DFT results

r2SCAN+U run on Ni5P6O22 (space group P21/c) finished: bulk modulus = 64 GPa
r²SCAN run on Zn2Ir2CaB (space group P4/mmm) finished: reflectance (450 nm) = 40 %, reflectance (550 nm) = 38 %, reflectance (633 nm) = 43 %, reflectance (650 nm) = 46 %
r²SCAN run on Pd5SrAs3 (space group Cmcm) finished: interband ε2 (3 eV) = 8.5, interband ε2 (5 eV) = 6.2
r2SCAN+rVV10 run on C15H13Cl2NOS (space group P-1) finished: mean electron mass = 3.30 m_e